Computed values

When Hf_Mg-doped MgZnO2 (Pmc21) at 6.25% site fraction, 1.3×10²¹ Hf/cm³ (ordered alloy, periodic array of neutral dopants, at the undoped r2SCAN lattice, no spin-orbit coupling) is calculated with HSE06 on r2SCAN geometries (remark: this method missed its lab check), the optical effective mass along a (undoped host with as many electrons in rigid bands) is 0.567 m_e, the optical effective mass along b (undoped host with as many electrons in rigid bands) is 0.584 m_e and the optical effective mass along c (undoped host with as many electrons in rigid bands) is 0.574 m_e.